LDA run on anatase TiO2:Al,Sb (1 Al and 1 Sb at Ti sites, 8-formula-unit cell), minimum-energy configuration among those examined, no residual stress, sp. gr. P-42m, anatase parent-cell axes (a ≤ b), monodomain at constant strain and 0 K (remark: the same calculation in r2SCAN+rVV10 missed its lab check) finished: mean static relative permittivity = 29.2, zero-frequency relative permittivity along a = 34.8, b-axis static dielectric constant = 34.8, static permittivity parallel to the c axis = 17.9
r2SCAN with spin–orbit coupling run on ReAl6 (space group #63) (remark: not checked against measurements) finished: areal ballistic conductance for transport normal to the (111) plane = 0.254 ×10¹⁵ S/m², orientation-averaged ballistic conductance per unit area = 0.257 ×10¹⁵ S/m²
HSE06 run on 4H-SiC (space group #186), pair made of hydrogen in an interstitial position and a substitutional phosphorus impurity at the silicon site, cubic-like Si lattice site (k), N↑ − N↓ = 0 at charge +2 and 1 at charge +1 (moments in μB), local-minimum but not lowest-energy structure at charge +1 (remark: one charge is never the lowest (negative U); it has rearranged away from the named sites; the pair isn't bound at some charges) finished: mass-weighted lattice relaxation ΔQ between the +2 and +1 charge states = 3.19 amu^½ Å, ΔR_max between charge states +2 and +1 = 0.92 Å
r2SCAN run on AlMo3 (space group #223), oxygen trapped by the aluminum vacancy, O coordinated by 4 Mo finished: shortest oxygen-molybdenum distance = 1.99 Å, O–vacancy distance (vacancy on the nearest ideal Al site) = 1.11 Å
HSE06 (partly with r2SCAN force constants) + T-matrix and Boltzmann transport run on wurtzite AlN (space group #186), boron in an interstitial position, +3 charge state, 1 × 10²⁰ defects per cm³, excluding phonon scattering by free carriers (remark: the same calculation in r2SCAN missed its lab check on dopants that give free carriers; the defect's scattering is probably a little low; from a small supercell, whose images affect the defect strongly) finished: average phonon-defect scattering rate at 2 THz = 0.77 ns⁻¹, average phonon-defect scattering rate at 3 THz = 5.4 ns⁻¹, average phonon-defect scattering rate at 4 THz = 32 ns⁻¹, average phonon-defect scattering rate at 6 THz = 180 ns⁻¹, average phonon-defect scattering rate at 8 THz = 190 ns⁻¹, average phonon-defect scattering rate at 12 THz = 210 ns⁻¹
ωB97M(2)//PBE0-D3(BJ) run on gas-phase reaction SiMe2Cl2 + HF → SiMe2FCl + HCl finished: 298 K reaction enthalpy = -45.7 kJ/mol
r2SCAN + Landauer transport run on S at the Σ7(321)[-111] symmetric tilt GB in fcc Cu, replacing Cu, 4.18 solute atoms per nm² (remark: this method missed its lab check on pure metals' clean boundaries; may not be converged) finished: ΔRA relative to the clean boundary = 0.519 fΩ m², resistance-area product = 0.676 fΩ m², R̄ = 43.6 %, G/A (Landauer) = 0.6448 ×10¹⁵ S/m²
ωB97M-V without VV10//ωB97X-D3(BJ) run on gaseous TaF3Cl, name: chlorotrifluorotantalum (remark: not checked against measurements) finished: isotropic static electronic polarizability = 8.06 Å^3
PBEsol ΔSCF on r2SCAN+rVV10 geometries run on bare (110)-oriented surface of rutile-structured TiO2, surface Ti atom (bonded to 5 O, and to N of the adsorbate; 1.0 Å below the adsorbate-free surface's top heavy atom) beside the adsorbed product of the step Hf(NMe2)4 → Hf(NMe2)3* + NMe2*, at a coverage of 0.87/nm² (remark: its lab check passed, but had no case like this; the product may have lower forms; less sure, as electrons probably drifted into a level that the hole pulls down; less sure for a transition metal in a compound) finished: Ti 2p3/2 binding energy shift relative to the substrate peak = -0.30 eV
HSE06 ΔSCF on r2SCAN+rVV10 geometries run on amorphous Si2N2O with 1.7 NH2, 3.4 OH and 3.4 NH per nm², surface O atom (bonded to H and Si; 1.0 Å below the surface's top heavy atom; one of 3 alike) (remark: its lab check passed, but had no case like this; one small patch, and a learned potential made the glass; the surface is metastable, as it has a lower form) finished: oxygen 1s ionisation energy referred to the vacuum level and calibrated against one measured line = 537.06 eV, O 1s binding energy shift relative to the substrate peak = 0.75 eV
r2SCAN+rVV10 run on Si(100)-(2×1) with H-Si-Si-H surface dimers (one H per dimer atom), reaction SnCl4 → SnCl3* + Cl*, simulation cell cross-section 1.18 nm² finished: dTS(Cl–Si) of the bond formed in the reaction = 2.44 Å, interatomic Si–Si distance at the TS for a bond that breaks = 2.67 Å, lower limit on the imaginary-mode wavenumber at the TS = 256 cm^-1
LAK on r2SCAN geometries run on amorphous In-Ga-Zn-O (In:Ga:Zn = 4:1:1), H atom (of a hydroxyl; nearest O at 1.002 and 1.52 Å; its O has In at 2.16 Å (which has 6 O), Zn at 2.21 Å (5 O), In at 2.40 Å (5 O)) at interstitial H (charge -1; as a hydroxyl; nearest metals In at 2.6 Å, In at 2.6 Å, Zn at 2.7 Å, In at 2.8 Å and In at 2.8 Å) (remark: such values missed their lab check, which had only other elements; a learned potential made the glass; metals trap two of the electrons, and in HSE06 such forms are almost never as stable as charge +1) finished: ²H quadrupole coupling C_Q (eQV_zz/h) = 0.175 MHz, electric-field-gradient (EFG) asymmetry η = 0.05
ωB97M-V//ωB97X-D3(BJ) run on reactant complex of the gas-phase abstraction Ru(C6H6)(chd) + OH → Ru(cyclo[CH2CHCHCHCHCH])(C6H6) + H2O, doublet; chd: 1,3-cyclohexadiene (remark: not checked against measurements) finished: H(298 K) − ΣH(free reactants, 298 K) = -143.5 kJ/mol
LAK on r2SCAN geometries run on amorphous In-Ga-Zn-O (In:Ga:Zn = 1:2:1), Ga atom (bonded to 4 O; 2.63 Å from the defect) at interstitial H (charge -1; as a hydroxyl; nearest metals Ga at 2.3 Å, In at 2.5 Å, Ga at 2.6 Å, In at 2.8 Å and Ga at 2.9 Å) (remark: such values missed their lab check; a learned potential made the glass; it may ionize in a larger cell; metals trap two of the electrons, and in HSE06 such forms are almost never as stable as charge +1; includes a lasting rearrangement of the glass) finished: ⁷¹Ga NMR quadrupolar coupling parameter C_Q = -16.3 MHz
harmonic transition-state theory on optB88-vdW//rev-vdW-DF2 run on the reaction H2* + Cl* → HCl* + H* on Ni/Si-terminated NiSi(111) (remark: the same calculation in rev-vdW-DF2 missed its lab check on barriers) finished: log₁₀(k1/s⁻¹), forward step, per site with θ = 1 for each adsorbed reactant, T = 200 °C = -4.3, log₁₀(k1/s⁻¹), forward step, per site with θ = 1 for each adsorbed reactant, T = 300 °C = -2.0, log₁₀(k1/s⁻¹), forward step, per site with θ = 1 for each adsorbed reactant, T = 400 °C = -0.5, log10 kb (s⁻¹ per site, unit coverages) at 300 °C = 7.5
optB86b-vdW run on antiparallel bilayer of InSe in AbbA BaaB stacking, stacking listed bottom to top, anions in uppercase (remark: not checked against measurements) finished: interlayer shear phonon frequency with the layers treated as rigid = 11.8 cm^-1, rigid-layer LBM frequency = 24.0 cm^-1
HSE06 run on ZrO2:Ge (polar orthorhombic, Pca2_1) with Ge on 3.12% of cation sites and 1.56% of O sites vacant, the vacancies uncompensated, stress-free, one Zr31GeO63 SQS, monodomain, 1 = long axis, 3 = polarization direction with fluorite as the nonpolar reference (remark: not checked against measurements) finished: d33 piezoelectric coefficient = -1.8 pm/V, d31 piezoelectric coefficient = -4.2 pm/V, d32 piezoelectric coefficient = -2.8 pm/V, d15 piezoelectric coefficient = -5.0 pm/V, d24 piezoelectric coefficient = 7.5 pm/V, thin-film piezoelectric coefficient d33,f along c, substrate-clamped = -3.77 pm/V
PBEsol ΔSCF on r2SCAN+rVV10 geometries run on amorphous SiO2 with 4.1 OH per nm², C atom (in C2H6Al; bonded to 3 H and Al; one of 2 alike) of reacted AlMe3 (split into C2H6Al (on O) and CH3 (on Si)), coverage 0.69 per nm² (remark: not checked against measurements; one small patch, and a learned potential made the glass; the surface is metastable, as it has a lower form; other products may be lower) finished: ΔEB(C 1s) relative to gaseous Me3Al (reference C bound to 3 H and Al) = -0.65 eV
r2SCAN run on monoclinic HfO2, pair made of a substitutional calcium impurity at the hafnium site and a substitutional carbon impurity at the oxygen site, charge +2, at a 3-fold site of O, C1 symmetry, local vibrational mode: the highest of 2, mainly a stretch of O-C (remark: its lab check passed, but had no case like this) finished: harmonic vibrational frequency = 1306 cm^-1, harmonic frequency with ¹³C substituted for ¹²C at the defect C atom = 1275 cm^-1, harmonic wavenumber after ¹⁶O → ¹⁸O isotopic substitution of one oxygen atom 1.29 Å from the defect's carbon = 1280 cm^-1
r2SCAN+rVV10 with PBEsol's Born charges and ε∞ run on anatase polymorph of TiO2 with substitution of 1 Ti by In and 1 O by F in every 8 formula units, lowest arrangement found, stress-free, space group Cmm2, the ideal anatase cell's axes a ≤ b, single domain at 0 K and fixed strain (remark: this method missed its lab check) finished: effective k value along b over ±1 MV/cm = 71.4, field-induced polarization along b at 1 MV/cm = 6.24 μC/cm², charged energy density for a b-axis field of 1 MV/cm = 3.03 J/cm³
r2SCAN with a full core hole run on amorphous In-Ga-Zn-O (In:Ga:Zn = 4:2:3), O atom (of a hydroxyl; neighbours Zn at 2.02 Å (which has 4 O), In at 2.21 Å (6 O), Zn at 2.26 Å (5 O); H at 0.970 Å; 0.97 Å from the defect) at interstitial H (charge +1; as a hydroxyl; nearest metals Zn at 2.5 Å, Zn at 2.7 Å, Zn at 2.8 Å, In at 2.9 Å and Ga at 3.6 Å), convolved with a 1 eV broadening function, energies calibrated on the observed peak of ZnO (remark: such values missed their lab check; a learned potential made the glass) finished: oxygen K-edge XAS onset (0.25 Mb cross-section threshold) = 533.28 eV, centroid energy of the O K-edge absorption spectrum between 528 and 548 eV = 539.35 eV, O K-edge NEXAFS peak position (1st of 2) = 536.2 eV, energy of the 2nd of 2 peaks in the O K-edge XANES = 540.6 eV
LAK on r2SCAN geometries run on amorphous oxide of In and Zn in the atomic ratio 5:1, O atom (bonded to 3 In and 1 Zn; 3.37 Å from the defect) at an O vacancy (charge +2; the missing O was bonded to 4 In; nearest metals In at 2.1 Å, In at 2.2 Å, In at 2.4 Å, In at 2.8 Å and In at 3.6 Å) (remark: such values missed their lab check; a learned potential made the glass) finished: C_Q (e²qQ/h) of ¹⁷O = -2.12 MHz
PBE0-D3(BJ)//ωB97X-D3(BJ) (ωB97X-V for some structures) run on the gas-phase reaction MoOF4 + cyclo[OSiH2OSiH2OSiH2OSiH2] → MoO(OSiH2OSiH2OSiH2OSiH2F)F3, second reactant: a molecular model of a siloxane ring of four Si; surface modeled: silica (remark: not checked against measurements) finished: Δ‡H at 298 K (singlet PES, referenced to separated reactants) = 21.0 kJ/mol
r2SCAN run on ZnGaInO4 (space group #10), pair made of a substitutional silicon impurity at the gallium site and a substitutional magnesium impurity at the zinc site, Ga and Zn ordered in rows, charge +1, C1 symmetry, atom: the defect's Si, with 4 O as neighbours finished: largest eigenvalue of the on-site force-constant matrix (all other atoms held fixed) = 45.1 eV/Å², self-force constant along the middle principal axis with the rest of the lattice frozen = 41.5 eV/Å², on-site force constant along the softest direction (all other atoms fixed) = 28.6 eV/Å²